Calculated properties

r2SCAN+rVV10//rev-vdW-DF2 run on dissociation of adsorbed SiCl₃I into adsorbed SiCl₂I and Cl on Ni/Si-terminated NiSi(010) (b < a < c setting) (remark: not checked against measurements) finished: reaction energy (each species adsorbed separately) = -1.54 eV
r2SCAN on HSE06 geometries run on rutile O₂Sn (space group P4₂/mnm, No. 136), Sn-site Tc, charge +2, spin 1/2, about D2h symmetry, nucleus: Tc with 6 O at 1.89 to 1.93 Å, part of the defect and with the most spin (remark: transition-metal guests' couplings missed their lab check; the orbital term is left out, and may be large) finished: isotropic ⁹⁹Tc hyperfine coupling a = -268 MHz, axial ⁹⁹Tc hyperfine coupling b (A∥ = a + 2b) = -122 MHz
DD-r2SCAN + one-dimensional multiphonon theory with HSE06 coupling run on GaN, Ga-site Sc neighboring the N self-interstitial, net spin 1 μB at charge 0 and 0 μB at charge -1 (remark: such values missed their lab check badly, and real capture can be far faster) finished: direct multiphonon capture cross-section at 300 K (electron capture at charge 0) = 5.5e-15 cm²
r2SCAN+rVV10//rev-vdW-DF2 run on Ru(acac) adsorbed on Al-terminated RuAl(100) precovered with 7.4 Al per nm², 1.61 nm² cell, acac: acetylacetonate (remark: the same calculation in rev-vdW-DF2 missed its lab check on clean surfaces; the surface itself rearranges) finished: formation energy (against Ru(s), CH4(g), H2O(g) and H2(g)) = 3.56 eV
r2SCAN with semicore states run on In-Zn-O in the amorphous phase (In:Zn at. ratio 1:2), O atom (bonded to 1 In and 3 Zn at 1.93 to 2.11 Å), defect-free, quenched sample 4 (remark: such values missed their lab check; a learned potential made the glass) finished: quadrupole coupling C_Q of ¹⁷O = 2.80 MHz
PBEsol ΔSCF on r2SCAN+rVV10 geometries run on clean W(110) surface, C atom (in C4H12N2Ti; bonded to 3 H and N; one of 4 alike) of the adsorbed product of the step Ti(NMe2)3* → Ti(NMe2)2* + NMe2* (earlier: Ti(NMe2)4 dissociates at its bond to NMe2), coverage 0.88 per nm² (remark: not checked against measurements; the product may have lower forms) finished: core-level C 1s binding-energy shift (relative to C bonded to 3 H and N in gaseous Ti(NMe2)4, a mean over 8 such atoms, after adding the adsorbate-free surface's work function) = -0.46 eV
harmonic transition-state theory on r2SCAN+rVV10//rev-vdW-DF2 run on reaction AlH(CH3)2* → Al(CH3)2* + H* on Al-terminated γ-TiAl(110) precovered with 8.8 Cl per nm², 1.37 nm² cell (remark: the same calculation in rev-vdW-DF2 missed its lab check on clean surfaces' barriers; the surface itself rearranges; the layer rearranges into a lower form than its reference; it may split as it lands; the layer has a lower arrangement that the search missed; counts from the reactant's rearranged layer; the top may be too high, as its layer is in a higher form than the reactant's; the search may have missed a lower arrangement of the layer; may include a further rebuilding of the surface; the layer is metastable; the slab's lower magnetic state isn't used) finished: log10 of the forward rate constant in s⁻¹ (200 °C) = 6.0, log10 of the forward rate constant in s⁻¹ (300 °C) = 7.2, log10 of the forward rate constant in s⁻¹ (400 °C) = 8.0
HSE06 on r2SCAN geometries run on In-Ga-Zn oxide (amorphous, 2:3:1 metal atomic ratio), O atom (bonded to 1 In and 2 Ga; 2.33 Å from the defect) at interstitial H (charge -1; as a hydroxyl; nearest metals Zn at 2.3 Å, Ga at 2.5 Å, In at 2.7 Å, In at 3.0 Å and Ga at 3.1 Å) (remark: such values missed their lab check; a learned potential made the glass; it may ionize in a larger cell; metals trap two of the electrons, and in HSE06 such forms are almost never as stable as charge +1; includes a lasting rearrangement of the glass) finished: quadrupole coupling C_Q of ¹⁷O = 5.57 MHz
r2SCAN on r2SCAN+rVV10 geometries run on α-cristobalite SiO₂(101) surface with 4.9 single silanol groups per nm², Sn atom (in C6H18SbSi2Sn; bonded to Sb, and to O of the surface) of the adsorbed product of the step O-SnCl* + Sb(SiMe3)3 → O-Sn(Sb(SiMe3)2)* + SiMe3Cl (earlier: SnCl2 binds at O-H and loses Cl as HCl), coverage 0.61 per nm² (remark: the product may have lower forms; less sure, as electrons probably drifted into a level that the hole pulls down) finished: Bader charge of Sn (with the core hole, counting its charge) = 1.14 e, adsorbate's gain of Bader electrons with the core hole (which overstates the charge transfer) = 0.23
HSE06 on r2SCAN geometries run on In-Ga-Zn oxide (amorphous, 3:1:2 metal atomic ratio), In atom (bonded to 6 O; 3.76 Å from the defect) at interstitial H (charge -1; as H on metal; nearest metals Zn at 1.6 Å, Zn at 1.8 Å, Zn at 3.0 Å, Zn at 3.6 Å and Ga at 3.7 Å) (remark: such values missed their lab check, which had only other elements; a learned potential made the glass; usually not the lowest form at this charge; includes a lasting rearrangement of the glass) finished: quadrupole coupling C_Q of ¹¹⁵In = -143 MHz
HSE06 on r2SCAN geometries run on In-Ga-Zn oxide (amorphous, 3:2:1 metal atomic ratio), O atom (bonded to 3 In and 1 Ga; 2.70 Å from the defect) at an O vacancy with one H 3.5 Å away (charge -1; as H on metal; the missing O was bonded to 1 Ga and 3 Zn; the metals nearest to the vacant site are Zn at 1.5 Å, Ga at 1.7 Å, Zn at 2.0 Å, In at 3.3 Å and Ga at 3.5 Å) (remark: such values missed their lab check; a learned potential made the glass; metals trap two of the electrons, and in HSE06 such forms are almost never as stable as charge +1) finished: quadrupole coupling C_Q of ¹⁷O = 3.13 MHz
RPBE run on O diffusion along the coincidence interface of Ru(0001) with N-terminated WC-type TaN(0001), matched at 16:13 surface cells, rotated by 13.9°, TaN strained by 2.2% and 2.2% (remark: the same calculation in r2SCAN missed its lab check; an idealized interface) finished: activation energy including any defect formation (along [2-1-10]) = 2.59 eV, activation energy including any defect formation (along [01-10]) = 2.59 eV, activation energy in the easiest direction minus the bulk's = 1.61 eV, activation energy in the easiest direction minus the bulk's, plus the segregation energy = -0.53 eV
transition-state theory on r2SCAN+rVV10 run on non-crystalline Hf₂Si₂O₅N₂, reaction Si-O + HCl → Si-Cl + H-O of one molecule with one Si-O bond, at one 1.67 Å bond picked as typical, with the attacked Si bonded to 2 O and 2 N, and the leaving O to 2 Si at an angle of 129° to the bond (remark: not checked against measurements; a learned potential made the glass; other bonds change too; the highest of 2 saddles; rough, as the saddle's unstable mode wasn't resolved; no tunnelling or back reaction) finished: log10 of the prefactor in s⁻¹ (including the zero-point term, 25 °C) = 11.9, log10 of the prefactor in s⁻¹ (including the zero-point term, 400 °C) = 12.3, log10 of the prefactor in s⁻¹ (including the zero-point term, 900 °C) = 12.4
HISS run on an As vacancy with added 2 H near the interface of Al2O3 on As-terminated In0.5Ga0.5As(001), 1.1 Å into the In0.5Ga0.5As from interface 1, the upper As-terminated (001) face of In0.5Ga0.5As against Al2O3 (remark: one site in one model; the passivant doesn't stay bonded at the defect; its depth differs with its charge; not checked against measurements) finished: binding energy (positive if bound) relative to 2 free H atoms (charge +3 before and after) = 3.63 eV, binding energy (positive if bound) relative to 2 free H atoms (charge +2 before and after) = 3.76 eV
rev-vdW-DF2 run on bilayer of GaSe-type Ga2SSe (Se-Ga-Ga-S from the bottom) on GaSe midway between AbbA BccB and AbbA CaaC stacking, sites lettered from the bottom, anions in capitals, strained to a common lattice (remark: not checked against measurements; sensitive to the choice of valence shells) finished: energy relative to AbbA BccB stacking = 13.34 meV per unit cell, interlayer spacing between the facing atomic planes = 3.341 Å
r²SCAN run on AsGa (space group F-43m, No. 216), ordered alloy with Al substituting for 1 of 8 Ga atoms, neutral Ga7AlAs8 cell of symmetry F-43m, in shear on (111) along [11-2], other stresses relaxed (remark: on a k-mesh that may miss the band edges) finished: computed band gap (from the highest filled to the lowest empty level, so zero if the guest adds carriers, at 38.5% shear strain) = 0.00 eV, computed band gap (from the highest filled to the lowest empty level, so zero if the guest adds carriers, at 42% shear strain) = 0.00 eV, computed band gap (from the highest filled to the lowest empty level, so zero if the guest adds carriers, at 45.5% shear strain) = 0.00 eV
r²SCAN run on Ga segregated at the Σ9 (221)[1-10] symmetric tilt grain boundary in bcc Mo, most stable site, one solute atom per 0.89 nm² finished: shortest Ga-Mo distance from the solute = 2.45 Å, Bader charge of the Ga solute = -0.45 e, Voronoi volume of the Ga solute = 14.7 Å³
r2SCAN+rVV10 run on HfS₂ (space group P-3m1, No. 164), 1T polytype, in shear on (0001) along [2-1-10], other stresses relaxed (remark: the indices depend on the axes' setting, which may be turned 180° about c from the usual one) finished: distance between the Hf-S neighbours that the load stretches most (at 0% shear strain) = 2.540 Å, distance between the Hf-S neighbours that the load stretches most (at 1.4% shear strain) = 2.540 Å, distance between the Hf-S neighbours that the load stretches most (at 3.5% shear strain) = 2.541 Å, distance between the Hf-S neighbours that the load stretches most (at 5.2% shear strain) = 2.541 Å, distance between the Hf-S neighbours that the load stretches most (at 6.1% shear strain) = 2.541 Å, distance between the Hf-S neighbours that the load stretches most (at 7% shear strain) = 2.541 Å
LAK ΔSCF on r2SCAN geometries run on In-Ga-Zn oxide (amorphous, 1:4:1 metal atomic ratio), Ga atom (with a share of the trapped electrons; neighbours O at 1.86, 1.94 and 2.00 Å; nearest metal Ga at 2.49 Å; 2.25 Å from the defect) at an O vacancy (charge 0; the missing O was bonded to 3 Ga; nearest metals Ga at 2.2 Å, Ga at 2.3 Å, Ga at 2.3 Å, Zn at 2.8 Å and Ga at 3.1 Å) (remark: not checked against measurements; a learned potential made the glass; includes a lasting rearrangement of the glass) finished: core-level Ga 2p binding-energy shift (relative to its element's mean in the defect-free film) = -0.37 eV
ωB97M-V with measured sublimation enthalpies and rev-vdW-DF2's formation energy of the solid run on the reaction 2 Co(CO)3(NO)(g) + SiHCl3(g) + 3 H2(g) → Co2Si(s) + 6 CO(g) + N2(g) + 3 HCl(g) + 2 H2O(g) (remark: this method missed its lab check) finished: reaction enthalpy at 298 K = -4.94 eV
TASK run on an O vacancy near the interface of orthorhombic HfO2(100) on amorphous SiO2, 3.0 Å into the orthorhombic HfO2 from interface 2, at a site bonded to 4 Hf (remark: one site in one model; a metastable level in HSE06; the defect moves or rebonds away from this site; a nearby site is lower; a lower state of another sort isn't counted; the same calculation in HSE06 missed its lab check) finished: transition level above valence band of orthorhombic HfO2 (+2/+1) = 3.91 eV
HSE06 run on α-Al₂O₃, Al-site Y neighboring Al-site Y, in its lowest form at each charge (remark: not checked against measurements) finished: relaxation volume (charge -1, Fermi level at the valence band top) = 28.9 Å³, relaxation volume (charge -1, Fermi level at the conduction band bottom) = 20.7 Å³
HSE06 on r2SCAN geometries run on Ga-Zn-O in the amorphous phase (Ga:Zn at. ratio 5:1), O atom (bonded to 3 Ga and 1 Zn; 3.43 Å from the defect) at interstitial H (charge +1; as a hydroxyl; nearest metals Ga at 2.3 Å, Zn at 2.4 Å, Zn at 2.8 Å, Ga at 3.0 Å and Ga at 3.3 Å) (remark: such values missed their lab check; a learned potential made the glass) finished: quadrupole coupling C_Q of ¹⁷O = 4.00 MHz
HSE06 on r2SCAN geometries run on In-Ga-O in the amorphous phase (In:Ga at. ratio 1:2), Ga atom (bonded to 5 O; 2.74 Å from the defect) at interstitial H (charge -1; as a hydroxyl; nearest metals Ga at 2.4 Å, Ga at 2.5 Å, Ga at 2.7 Å, Ga at 2.8 Å and In at 3.2 Å) (remark: such values missed their lab check; a learned potential made the glass; it may ionize in a larger cell; metals trap two of the electrons, and in HSE06 such forms are almost never as stable as charge +1) finished: quadrupole coupling C_Q of ⁷¹Ga = 21.5 MHz